We ran r2SCAN on Ru5 Y1 Zr4 (P4/mmm) and found that its magnetic moment per atom is 0.00 μB/atom.
When B3 Li3 Nd2 O9 (P2₁/c) is calculated with r2SCAN (remark: 4f moments left out), the magnetic moment per atom is 0.00 μB/atom.
We ran r²SCANh on Mg16 S15 Te1 (I4̄3m) and found that its magnetic moment per atom is 0.00 μB/atom.
When Tm3Al4 (Cmcm) is calculated with r2SCAN (remark: 4f moments left out), the magnetic moment per atom is 0.00 μB/atom.
We ran r²SCAN+U on rhodonite (MnSiO₃) (P1̄) (remark: the magnetic order is undecided) and found that its magnetic moment per atom is 0.20 μB/atom.
We ran r2SCAN on Li3LuCl6 (C2) and found that its magnetic moment per atom is 0.00 μB/atom.
When Pr7 Pt3 (P6₃mc) is calculated with r2SCAN (remark: 4f moments left out), the magnetic moment per atom is 0.00 μB/atom.
We ran r²SCANh on O16 Sc1 Sn7 (Immm) and found that its magnetic moment per atom is 0.00 μB/atom.